compound  space group  case  theory  remark  result
Pd adatom at a close-packed step edge on Pd(100)  -  -  transition-state theory on PBEsol  the same calculation in r2SCAN+rVV10 missed its lab check on barriers  single-path rate of terrace migration by hopping at 25 °C 0.024 s⁻¹; single-path rate of terrace migration by hopping at 100 °C 16 s⁻¹; single-path rate of terrace migration by hopping at 250 °C 27000 s⁻¹; single-path rate of terrace migration by hopping at 400 °C 1.6e+06 s⁻¹
zinc-blende GaAs  F-43m  N on As's site next to interstitial H, net spin 1 μB at charge 0 and 0 μB at charge -1, in a metastable form at charge -1  r2SCAN  one charge would lose its carrier to a band; this method missed its lab check  acceptor level (0/1-) above Ev 1.10 eV; acceptor level (0/1-) below Ec -0.14 eV